Compound; Space group; System; Theory; Remark; Hole effective mass (harmonic mean over directions) [m_e]
In2TeSe; R3m, #160; ultrathin sheet, 2 layers; PBE+D3(BJ); -; 1.641
Ba3SrZr2Sn2O12; I4mm; -; DFT (PBEsol); doubtful; 1.377
ZrNBr; Pmmn, #59; -; PBE+D3(BJ); -; 0.704
Sn3S2Se4; R3; sheet, 1 layer; PBE+D3(BJ); -; 0.749
WMoS2Te2; Cm, #8; -; r2SCAN+D3(BJ); -; 1.353
MgZnF4; Cmmm, #65; -; DFT (PBE); doubtful; 2.829
Zr2SSe3; Cm; sheet, 3 layers; revTPSS; -; 0.201
W2MoS3Se3; Cm, #8; -; r2SCAN+rVV10; -; 0.766